Task: estimate the transition-state theory on r2SCAN+rVV10 result for the reaction Zr-O + NH3 → Zr-NH2 + H-O of one molecule with one Zr-O bond in ZrO2 glass (for one representative 2.02 Å Zr–O bond, attacked Zr coordinated by 7 O, leaving O by 3 Zr, at 107° and 145° to the breaking bond) (remark: not checked against measurements; a learned potential made the glass; other bonds change too; may be several orders of magnitude too high; the search is unsure in glasses with a metal; includes the molecule's move from another atom, where it may react more easily; rough, as the saddle's unstable mode wasn't resolved; the attacked bond doesn't fully break; no tunnelling or back reaction).
Answer: log₁₀ k (k in s⁻¹, from the reactant complex, 25 °C) -3.1

Task: estimate the DFT-HSE06 result for the Sigma 17 (223)[1-10] symmetrical tilt GB in carbon with the diamond structure (remark: not checked against measurements; a lower structure may exist).
Answer: grain-boundary energy, γGB 2.628 J/m^2

Q: What does r2SCAN+rVV10 give for an inhibitor layer of 1-octanethiol (bound by OctSH + OH* → C8H17S* + H2O) on amorphous Al2O3 with 7.2 OH per nm² (1.11 nm² cell) (remark: this method missed its lab check on layers' densities and losses; one patch of a glass that a learned potential made; the slab has a lower form)?
A: The ΔE per molecule added, θ = 0 → 0.9 nm⁻² is -0.32 eV, the ΔE per molecule added, θ = 0.9 → 1.8 nm⁻² is -0.13 eV, the ΔE per molecule added, θ = 1.8 → 2.7 nm⁻² is -0.13 eV and the ΔE per molecule added, θ = 2.7 → 3.6 nm⁻² is 0.03 eV.

Q: What does detailed balance with unit sticking on rev-vdW-DF2 give for atomic chlorine adsorbed on IrAl(110) exposing both Al and Ir atoms (remark: this method missed its lab check on binding energies)?
A: The log10 of the thermal desorption rate constant k_des in s⁻¹ at 200 °C is -20.7, the log10 of the thermal desorption rate constant k_des in s⁻¹ at 300 °C is -14.7 and the log10 of the thermal desorption rate constant k_des in s⁻¹ at 400 °C is -10.4.

Q: What does rev-vdW-DF2 give for Ta(NH2)F5* dissociation into TaF5* + NH2* on the nitrogen-terminated (10-11) surface of ε-TaN (remark: this method puts whole depositions too far uphill; a bond is so stretched that an adsorbate may be little more than its pieces)?
A: The reaction energy for separately adsorbed reactants and products is -1.21 eV.

Task: estimate the DD-r2SCAN result for the H_i–O_i complex in InGaZnO4 (P2/m) (ordered cations, spin moment of 1 μB in the +2 charge state and 0 μB in the +1 charge state, with the +1 state in a metastable geometry) (remark: the pair isn't bound at some charges).
Answer: transition level ε(+2/+1) measured from the VBM 1.05 eV and transition level ε(+2/+1) measured down from the CBM 3.03 eV

Task: estimate the optB88-vdW//rev-vdW-DF2 result for CH2CH* → CH2* + CH* on Si-terminated tetragonal MoSi2(112) (remark: not checked against measurements; the surface itself rearranges).
Answer: reaction energy for separately adsorbed reactants and products -0.30 eV

Task: estimate the RPBE//rev-vdW-DF2 result for C2H4/W(110) (remark: the same calculation in rev-vdW-DF2 missed its lab check on binding energies).
Answer: Gibbs adsorption energy within the harmonic approximation at 200 °C and 10 Pa 0.14 eV, Gibbs adsorption energy within the harmonic approximation at 300 °C and 10 Pa 0.40 eV and Gibbs adsorption energy within the harmonic approximation at 400 °C and 10 Pa 0.65 eV

Task: estimate the DD-r2SCAN result for the point defect Ge_Si in beta-Si3N4 (P63/m) (M_tot = 1 μ_B at q = -1, M_tot = 0 μ_B at q = -2) (remark: one charge is never the lowest (negative U); it has rearranged away from the named sites).
Answer: transition level ε(-1/-2) measured from the VBM 4.44 eV and transition level ε(-1/-2) measured down from the CBM 2.52 eV

Task: estimate the RPBE//rev-vdW-DF2 result for the reaction CH3C(CH2)N* → CH3C(CH)N* + H* on Mo(111) (remark: not checked against measurements).
Answer: reaction energy for separately adsorbed reactants and products -0.61 eV

Q: What does RPBE//rev-vdW-DF2 give for the surface reaction BH2Cl_ads → BH2_ads + Cl_ads on single-crystal Ir(111) (remark: the barrier may be far too high, as the path may not begin at the reactant's lowest pose; further bonds break past the saddle)?
A: The energy barrier for the surface reaction from the adsorbed initial state is 1.24 eV and the transition-state energy referenced to the vapour-phase reactant is 0.00 eV.

Task: estimate the HISS result for interstitial Co in monoclinic HfO2 (P21/c) (net spin 0 μB at charge -1 and 1 μB at charge -2) (remark: a lower electronic state was found; one charge is never the lowest (negative U); such values missed their lab check).
Answer: E_rel (q = -1, from the q = -2 geometry) 3.08 eV

Task: estimate the DFT-PBEsol result for the band of the twist of SiH2 bonded to Cl and Ge (one mode per cell) at the reacting site before the step SiH2Cl* → SiH* + HCl(g) (at two bonded surface atoms (Ge-SiH2Cl and Ge-H)) on Si(110) slab with H atoms on the remaining surface sites (cell area 1.3 nm²) (remark: not checked against measurements).
Answer: infrared intensity I⊥ (per cell, field perpendicular to the surface plane) 0.0 km/mol

Q: What does r2SCAN+rVV10 give for a neutral B atom on Ge's site in hydrogen-passivated germanium (001) surface with 2×1 periodicity (1.28 nm² surface cell)?
A: The average length of the bonds to the host lattice formed by boron in the topmost atomic plane is 2.13 Å, the mean B–host bond length d_avg at a site in the second atomic layer is 2.12 Å, the mean length of the B atom's bonds to the host (in the third atomic layer (between the dimer rows)) is 2.17 Å, the mean length of the B atom's bonds to the host (in the third atomic layer (under a dimer row)) is 2.12 Å, the mean length of the B atom's bonds to the host (in the fourth atomic layer (between the dimer rows)) is 2.17 Å and the mean length of the B atom's bonds to the host (in the fourth atomic layer (under a dimer row)) is 2.12 Å.

Task: estimate the PBE0-D3(BJ)//ωB97X-D3(BJ) result for the gas-phase dissociative electron attachment e⁻ + GaCl(OEt) → Ga(OEt) + Cl⁻ (remark: not checked against measurements).
Answer: thermodynamic threshold energy at 0 K -1.28 eV

Q: What does DFT-r2SCAN give for a vacancy of Al next to interstitial H in wurtzite AlN (P63mc) (charge -2, Cs symmetry, local vibrational mode: the 3rd highest of 3, a bend or wag of H across its bond to N)?
A: The vibrational frequency in the harmonic approximation is 993 cm⁻¹ and the harmonic vibrational frequency with one ¹⁴N atom 1.03 Å from the defect's H replaced by ¹⁵N is 989 cm⁻¹.

Q: What does DFT (LDA) give for a bilayer of H-WSTe (S-W-Te from the bottom) on WSe2 in AbA BcB stacking (sites labeled bottom to top, uppercase for anions and lowercase for cations, strained to the same lattice parameter) (remark: not checked against measurements)?
A: The distance from the top atomic plane of the lower layer to the bottom atomic plane of the upper layer is 2.909 Å, the electrostatic potential jump from the vacuum below to the vacuum above is 1208.9 mV, the rigid-layer shear (C) mode frequency is 18.4 cm⁻¹ and the layer-breathing phonon frequency with the layers treated as rigid is 27.4 cm⁻¹.

Q: What does B2GP-PLYP-D3(BJ)//ωB97X-D3(BJ) give for the electron-induced dipolar dissociation of gaseous MoF5(NH2) into F⁻ and MoF4(NH2)⁺ (remark: not checked against measurements)?
A: The thermodynamic threshold energy at 0 K is 9.26 eV.

Task: estimate the r2SCAN-D4//ωB97X-D3(BJ) result for the gas-phase dissociative electron attachment e⁻ + AlMe(SiMe3) → Al(SiMe3) + CH3⁻ (remark: not checked against measurements).
Answer: thermodynamic threshold energy at 0 K 2.49 eV

Task: estimate the RPBE + harmonic transition-state theory on rescaled r2SCAN geometries and vibrations result for interstitial C diffusion in RuSi (Pm-3m) (CH4 and H2 partial pressures of 1 bar each, dilute-solution approximation, compound formation neglected) (remark: not checked against measurements).
Answer: log10 P (permeability in atoms/m/s, T = 100 °C) -49.8, log10 P (permeability in atoms/m/s, T = 400 °C) -15.1 and log10 P (permeability in atoms/m/s, T = 800 °C) 1.2

Task: estimate the transition-state theory on ωB97M-V//r2SCAN+rVV10 result for the reaction [C5H9O2]* + Ru(tmm)(CO)3 → [C5H9O2]Ru(tmm)(CO)2* + CO (Ru(tmm)(CO)3 = tricarbonyl(trimethylenemethane)ruthenium) at a full inhibitor layer of pivalic acid (bound by tBuCOOH + OH* → C5H9O2* + H2O; 2.8 per nm²), less one molecule per cell, on amorphous SiO2 with 4.1 OH per 100 Å² of surface (surface cell area 1.45 nm², p = 10 Pa) (remark: not checked against measurements; an unconfirmed saddle; one patch of a glass that a learned potential made; the slab has a lower form; with estimated vibrations).
Answer: Arrhenius activation energy of the reaction from the adsorbed state at 250 °C 1.60 eV, log10 of the surface reaction rate constant relative to the adsorbed state, k in s⁻¹, T = 250 °C -2.5, lg(k_rev/s⁻¹), T = 250 °C 10.1 and base-10 logarithm of the reactive sticking coefficient, 250 °C -13.9

Q: What does r2SCAN-D4//ωB97X-D3(BJ) give for the gas-phase dissociative electron attachment e⁻ + P(OEt) → P⁻ + OEt (remark: not checked against measurements; a structure keeps a stray imaginary mode)?
A: The thermodynamic threshold energy at 0 K is 2.42 eV.

Q: What does HSE06 on r2SCAN+rVV10 geometries give for P42/nmc-phase ZrO2 whose cation sites are 3.12% Ca and whose O sites are 1.56% vacant, the vacancies compensating the dopant (polar-phase (111) in-plane lattice, ε∥ = -1%, this phase in its lowest-energy epitaxial orientation, single quasirandom Zr31CaO63 supercell) (remark: not checked against measurements)?
A: The theoretical energy gap (counting any defect levels) is 5.57 eV.

Task: estimate the HISS + transition-state theory with a kT/h prefactor result for an S vacancy near the interface of h-BN on monolayer MoS2 (1.5 Å into the monolayer MoS2 from interface 1, total charge 0, reaction: the S vacancy + H2 → 2 H on its cations) (remark: one path at one site in one model; may include a change elsewhere in the stack; a lower spin state wasn't relaxed; not checked against measurements).
Answer: log10 of the ZPE-corrected reverse rate constant in s⁻¹ at 125 °C 1.4 and log10 of the ZPE-corrected reverse rate constant in s⁻¹ at 400 °C 6.3

Q: What does r2SCAN-D4/SMD//B3LYP-D4 give for Si-Ge bond oxidation in an aqueous medium with HO2⁻ as the oxidant (SiGe represented by a SiH2(GeH3)-GeH3 cluster) (explicit solvation by 3 extra waters, 1 molar etchant, oxidation in more than one elementary step) (remark: this method missed its lab check)?
A: The relative Gibbs energy of the pre-reactive complex (25 °C, separated reactants as zero) is 21.5 kJ/mol, the Gibbs energy of activation Δ‡G for TS1 measured from the isolated reactants (formation of the Si-O bond, 25 °C) is 29.0 kJ/mol, the ΔG(separated reactants → intermediate adduct) at 25 °C is 13.0 kJ/mol, the Gibbs free energy change from the free reactants to the second transition state (Ge–O bond forms as the Si–Ge and O–O bonds break) at 25 °C is 18.7 kJ/mol and the Gibbs energy ΔG of the post-reactive complex relative to the reactants at infinite separation (25 °C) is -409.3 kJ/mol.

Q: What does a collision-limit estimate on r2SCAN-D4//PBE0-D3(BJ) give for the gas-phase reaction ZrCl4(NMe3) → ZrCl4 + NMe3 (remark: not checked against measurements)?
A: The common logarithm of an upper bound on the high-pressure-limit rate constant in s⁻¹ at 200 °C is 8.7, the common logarithm of an upper bound on the high-pressure-limit rate constant in s⁻¹ at 300 °C is 10.4 and the common logarithm of an upper bound on the high-pressure-limit rate constant in s⁻¹ at 400 °C is 11.5.

Q: What does DFT-PBEsol give for polar orthorhombic (Pca21) Hf0.75Zr0.25O2 with Ba on 3.12% of the cation sites and compensating vacancies on 1.56% of the O sites (stress-free, one Hf23Zr8BaO63 SQS, monodomain, 1 = long axis, 3 = polarization direction with fluorite as the nonpolar reference) (remark: not checked against measurements)?
A: The stiffness coefficient C44 is 86 GPa, the stiffness coefficient C55 is 83 GPa and the stiffness coefficient C66 is 116 GPa.

Q: What does DFT-r2SCAN give for a Zn atom (bonded to 6 O; to 5 O without the defect; 3.92 Å from the defect) at interstitial H (charge +1; as a hydroxyl; nearest metals Ga at 2.2 Å, Ga at 2.5 Å, Ga at 2.7 Å, In at 2.8 Å and Ga at 3.3 Å) in amorphous mixed oxide of indium, gallium and zinc in the atomic proportions 2:2:1 (remark: not checked against measurements; a learned potential made the glass; without the cell's charged background, about 0.2 eV higher per unit of positive charge; with the core hole its sign may differ)?
A: The initial-state ΔBE(Zn 1s) vs. the Zn mean in the defect-free film is 0.22 eV and the initial-state Zn 1s core-level shift (CLS) from the same atom's binding energy in the pristine structure is 0.07 eV.

Task: estimate the harmonic transition-state theory on r2SCAN+rVV10//rev-vdW-DF2 result for cleavage of hydrogen from surface-bound CH3NH2, with CH2NH2 and H both staying adsorbed, on C54-TiSi2(111) terminated by silicon (remark: the same calculation in rev-vdW-DF2 missed its lab check on barriers; the barrier may be too low, as DFT didn't follow the whole path).
Answer: lg(k_fwd/s⁻¹) at 200 °C -1.5, lg(k_fwd/s⁻¹) at 300 °C 0.9, lg(k_fwd/s⁻¹) at 400 °C 2.5, log10 of the reverse rate coefficient in s⁻¹ per surface site at 300 °C, for unit coverages of the reacting species 2.3 and log10 of the reaction probability per gas-surface collision at 300 °C -8.6

Q: What does transition-state theory on rev-vdW-DF2//r2SCAN+rVV10 give for the etch step (*Si)2SiF2 + HF(g) + H2O(g) → (*Si)SiF3 + *SiH + H2O(g) (HF breaking the Si-Si back bond, with H2O as the proton's relay; once the site has reacted with 1 HF) on Si0.5Ge0.5(100)-(2×1), with one H on each dimer atom (at the Si that starts bonded to F at 1.60, F at 1.61, Si at 2.34 and Si at 2.35 Å, whose 2.35 Å bond breaks, 1.22 nm² cell) (remark: r2SCAN+rVV10 missed its lab check on barriers; one random arrangement of the alloy)?
A: The log₁₀ of the surface reaction rate constant k (s⁻¹) from the adsorbed state at 25 °C is -8.7, the log₁₀ of the surface reaction rate constant k (s⁻¹) from the adsorbed state at 250 °C is -0.3 and the log₁₀ of the surface reaction rate constant k (s⁻¹) from the adsorbed state at 600 °C is 4.1.

Task: estimate the B3LYP-D4/C-PCM with no outer waters result for [WO(O2)2(OH)(H2O)]⁻ dissolved in water (distorted pentagonal bipyramidal, singlet, ligand bound by 4 O; ligand, in any protonation state: peroxide).
Answer: distance from W to the nearest O donor atom of the ligand 1.963 Å, longest bond length from W to the ligand's O 1.976 Å, r(W-oxo) 1.723 Å, W–O distance to the hydroxido ligand 1.965 Å and d(W–OH2) 2.478 Å

Task: estimate the r2SCAN+rVV10 result for initially bare MgO(100), after replacing 8.5 O per nm² by 2 F each (1.41 nm² surface cell) (remark: a rebuilt layer, which a real surface needn't reach).
Answer: E_HOMO of the slab's top half (vs. vacuum level) -7.44 eV and vacuum-referenced CBM projected on the upper half of the slab -1.34 eV